DFT results

Crystal	Symmetry	Case	Theory	Remark	Result
zinc telluride (ZnTe)	F-43m	Ga substituting for Zn	DFT-HSE06	-	closest gallium–tellurium distance, charge state +1 2.64 angstrom; gallium displacement from the lattice site in the +1 charge state 0.00 angstrom
the gas-phase dissociative ionization e⁻ + SiFBr3 → SiBr3⁺ + F + 2 e⁻	-	-	B2GP-PLYP-D3(BJ)//ωB97X-D3(BJ)	not checked against measurements	thermochemical threshold at 0 K 13.88 eV
Cu2O	Pn-3m	Cl on O's site next to interstitial H, in its lowest form at each charge	DFT-HSE06	the supercell may bias an open shell's anisotropy; not checked against measurements	(dE_f/dε_∥)_min over orientations, (001) biaxial strain, tension positive, q = -1, E_F = E_VBM -13 meV/%; largest (most positive) strain derivative of the formation energy among defect orientations, (001) biaxial tension, charge state -1, Fermi level at the valence band maximum 17 meV/%; strain sensitivity of the defect formation energy under [110] uniaxial tensile stress, signed minimum over orientations (q = -1, Fermi level at VBM) -42 meV/%; max ∂E_form/∂ε for [110] uniaxial stress, tension positive, maximum taken over orientations, charge state q = -1, ε_F = VBM 54 meV/%
reactant-side complex (Si(CH3)3(OCH3) + Si(NH2)(OSiH3)3 → Si(CH3)3(NH2) + Si(OCH3)(OSiH3)3, gas phase)	-	singlet; second reactant: a molecular model of an amino group on oxide; surface modeled: silicon oxynitride	ωB97X-D3(BJ)	-	Si–O distance (bond formed in the reaction) 3.78 angstrom; Mayer bond index of the Si-O bond that the reaction creates 0.00
gas-phase reaction Al(iPr)3 + H2O → Al(iPr)2(OH) + C3H8	-	-	transition-state theory on PBE0-D3(BJ)	not checked against measurements; the reactants first form a complex; the barrier from the reactants' complex may be much higher	log10 of the pseudo-first-order rate constant in s⁻¹ at 100 Pa of co-reactant and 200 °C 4.4; log10 of the pseudo-first-order rate constant in s⁻¹ at 100 Pa of co-reactant and 300 °C 3.9; log10 of the pseudo-first-order rate constant in s⁻¹ at 100 Pa of co-reactant and 400 °C 3.6
Al3Sc(111)/SiO2(0001) coincidence interface (α-quartz, O-terminated), Mn on Sc site	-	Γ = 1/0.87 atoms/nm², 3:4 interface supercell, twisted by 30°, SiO2 lattice strained 1.7% and 1.7%	DFT-r2SCAN	not checked against measurements; an idealized interface, with no sites tried inside the SiO2; the partner has distorted; a lower structure may exist	solute segregation energy to the energetically preferred site from a substitutional site in bulk Al3Sc (negative if bound) -0.39 eV
ring-opening step cyclo[C(CC)CCHCHCH]* → CCHCHCHCCC* on Al/Co-terminated CoAl(110)	-	-	harmonic transition-state theory on optB88-vdW//rev-vdW-DF2	the same calculation in rev-vdW-DF2 missed its lab check on barriers	log10 of the forward rate constant in s⁻¹ at 200 °C 5.0; log10 of the forward rate constant in s⁻¹ at 300 °C 6.6; log10 of the forward rate constant in s⁻¹ at 400 °C 7.6; log10(k_−1/s⁻¹), reverse step, T = 300 °C 8.0
nickel disilicide (NiSi2)	Fm-3m	(100) face, outer planes as cut: Si2/Ni/Si2/Ni at depths of 0.0/1.4/2.7/4.1 Å	r2SCAN+rVV10//rev-vdW-DF2	not checked against measurements	surface formation energy (at mid-range chemical potentials) 1.9 J m-2
α-cristobalite SiO2(101) slab terminated by 4.9 single Si–OH groups per nm² of surface	-	etch step (*CH2)(*O)2SiF + HF(g) → (*CH2)(*O)SiF2 + *OH (HF breaking the Si-O back bond; CH2 in place of one of the site's O neighbours), 1.63 nm² slab model	HSE06-D3(BJ)//r2SCAN+rVV10 with a CCSD(T) cluster correction	r2SCAN+rVV10 missed its lab check on barriers	energy barrier from the adsorbed reactants to the transition state 1.82 eV; E_TS (relative to separated reactants) 1.15 eV; reverse barrier 0.92 eV
the reaction Si2H6* → 2 SiH3* on Si-terminated tetragonal MoSi2(112) precovered with 7.3 O per nm²	-	1.24 nm² cell	rev-vdW-DF2	the layer has a lower arrangement that the search missed; the surface itself rearranges; counts from the reactant's rearranged layer; may include a further rebuilding of the surface; DFT didn't follow the whole path	transition-state Si–Si bond length for the bond being broken 2.55 angstrom; magnitude of the imaginary vibrational wavenumber at the saddle point, slab kept rigid 135 cm^-1; net charge on the adsorbate at the saddle point (Bader partitioning) 0.14 e; E_ZPE(TS) − E_ZPE(IS) 0.00 eV
gaseous Nb(NtBu)Cl	-	name: (tert-butylimido)chloroniobium	ωB97X-D3(BJ)	-	E_ZPE 3.485 eV
vanadium trialuminide (Al3V)	I4/mmm	chlorine displaced off-center from the aluminum lattice site, Al(4d) site in the D0_22 phase	r2SCAN + defect scattering theory	not checked against measurements; only the initial slope, as a whole at.% may add far less; it's magnetic in only some functionals	Δρ_0,avg/c in the dilute limit 280 μΩ cm per at.%; dρ_0,a/dc (c → 0) 310 μΩ cm per at.%; Δρ_0,c per at.% in the dilute limit 221 μΩ cm per at.%
amorphous In-Ga-O with In:Ga = 1:1	-	Ga atom (bonded to 4 O; 3.34 Å from the defect) at interstitial H (charge -1; as a hydroxyl; nearest metals In at 2.6 Å, In at 2.7 Å, Ga at 2.8 Å, In at 2.8 Å and In at 3.0 Å)	HSE06 on r2SCAN geometries	such values missed their lab check; a learned potential made the glass; the structure isn't a minimum in HSE06; metals trap two of the electrons, and in HSE06 such forms are almost never as stable as charge +1; includes a lasting rearrangement of the glass; the sign means little, as η is near 1	⁷¹Ga quadrupole coupling C_Q (eQV_zz/h) -16.2 MHz
reaction [Al(N(CH3)2)3]2(g) + 1/2 [RhCl3]2(g) → RhAl(s) + AlCl3(g) + 6 CH3NCH2(g) + 3 H2(g)	-	-	ωB97M-V with measured sublimation enthalpies and rev-vdW-DF2's formation energy of the solid	this method missed its lab check	heat of reaction at 298 K (ΔH) 2.75 eV
anatase TiO2	I41/amd	N on O's site next to N on O's site, charge +2, atom: N with 1 N at 1.24 Å and 3 Ti at 1.99 to 2.73 Å, part of the defect	DFT-r2SCAN	-	N Bader charge q (ground state) -0.49 e
step in which adsorbed AlH3I and adsorbed ScI2 react to give adsorbed AlH2I and adsorbed ScHI2 on Al/Sc-terminated Al3Sc(111)	-	-	harmonic transition-state theory on rev-vdW-DF2	this method missed its lab check on barriers; the barrier may be too low, as DFT didn't follow the whole path	log10(k_rev/s⁻¹) at 300 °C, per site at unit coverages 7.1
a free-standing (011) film of 8 cation layers cut from polar orthorhombic (Pca21) ZrO2	-	polar axis c, with 1 H2O taken up on each face per 38 Å² cell	r2SCAN+rVV10	not checked against measurements; it may have no barrier to the lower form; only metastable	effective coordination number in cation layer 7, counted from the positively polarized surface 6.3; effective coordination number in cation layer 8, counted from the positively polarized surface 5.7
an extra Mg atom in amorphous Ta2N	-	relaxed from the largest voids, mean over sites	RPBE on r2SCAN geometries	not checked against measurements; a learned potential made the glass; the glass settled further at some sites	formation energy with μ_Mg = E(bulk Mg) 0.74 eV
low-density amorphous InGaZnO4 (5.24 g/cm³)	-	O atom (bonded to 2 Ga and 1 Zn; 3.54 Å from the defect) at an O vacancy holding one H (charge -1; as H on metal; the missing O was bonded to 1 In and 2 Zn; nearest metals Zn at 1.9 Å, In at 2.4 Å, Zn at 2.8 Å, Ga at 3.2 Å and Ga at 3.4 Å)	DFT-r2SCAN	not checked against measurements; a learned potential made the glass; metals trap two of the electrons, and in HSE06 such forms are almost never as stable as charge +1; without the cell's charged background, about 0.2 eV higher per unit of positive charge; with the core hole its sign may differ	ΔE_B(O 1s, initial state) with respect to the pristine-film O average 0.98 eV; initial-state ΔBE(O 1s) vs. the same atom without the defect 0.53 eV
aqueous cleavage of the In-O bond of [In(OH)3-OSi(OH)3]⁻ (a cluster model of a silicate of In) by HF with H3O⁺	-	via initial addition of the incoming ligand to the metal, 1 M etchant as a preformed complex, 3 added explicit waters	B3LYP-D4/C-PCM	this method missed its lab check; the metal has fewer neighbors than in many solids, so may react far more easily than its film; the metal may hold too few waters; ωB97M-V's barriers on metals are below measured ones; forms with a further bridge, which can be much lower, were left out	increase in Gibbs energy at 25 °C across the pair of points setting the barrier in ωB97M-V 29.7 kJ mol⁻¹
single H2O inserted into amorphous In-Ga-Zn oxide (4:2:3 cation ratio) as an intact molecule or an OH pair	-	Fermi level at the conduction band minimum, against water vapour	DD-PBE0	a learned potential made the glass; not checked against measurements, and a related check on crystals missed; without dispersion	standard deviation over sites beside voids of the formation energy (charge 0, as two hydroxyls) 0.34 eV; standard deviation over sites beside voids of the formation energy (charge 0, as a whole molecule) 0.20 eV
bare silicon (001) wafer surface, 2×1 reconstructed	-	reaction SiH3CH3(g) → SiH2CH3* + H* (dissociative adsorption; SiH2CH3 goes to the Ge atom and H to the Si atom) at neighbouring atoms of two dimers in one row (bare Si and bare Ge), lateral cell area of 2.36 nm²	HSE06-D3(BJ)//r2SCAN+rVV10	not checked against measurements; a state with two lone dangling bonds may have a lower, spin-polarized form	E(product) − E(separated reactants) -1.98 eV
Cu solute at the fcc Rh Σ5 (001) twist grain boundary	-	1 solute atom per 0.72 nm²	DFT-r2SCAN	only its sign was checked against measurements	Rice-Wang embrittlement energy per solute atom, signed negative for embrittlers and positive for cohesion enhancers, solute at its lowest-energy site on either fracture surface -0.30 eV; change in ideal work of separation per area, solute in its most stable free-surface site on either side -0.07 J m-2
a free-standing (101) film of 6 cation layers cut from tetragonal (P42/nmc) HfO2	-	indexed on a 3.6 × 3.6 × 5.2 Å cell, bare, doped with 1 Ta for Hf and 1 N for O per 45 Å² cell, dopants in the second cation layer	r2SCAN+rVV10	not checked against measurements; includes the doped film's leaving its phase	average effective coordination number of Ta 6.3; ⟨d_bond⟩ of Ta 2.044 angstrom; average Bader charge of Ta 2.92 e; mean number of cations bound to N 4; ⟨d_bond⟩ of N 2.120 angstrom; average Bader charge of N -1.62 e